ωB97M-V//ωB97X-D3(BJ) predicts that the gas-phase dissociative ionization e⁻ + HfCp → Hf + Cp⁺ + 2 e⁻ (remark: not checked against measurements; an atom's spin-orbit lowering may be too small) has a thermochemical threshold energy at 0 K of 12.52 eV.